Crystal & Symmetry & System & Method & Remark & Surface formation energy with respect to the bulk and H$_{2}$ molecules [J m-2] \\
\hline
Si & P21/m & (110) surface, 9.7 Å film, hydrogen-capped & PET-OMAD-S (machine-learned potential) & - & 0.079 \\
GeSi$_{5}$ & P2$_{1}$/m & (010) facet, H-terminated 3.9 Å slab & DFT (LDA) & doubtful: it includes the strain energy of another functional's geometry & 0.128 \\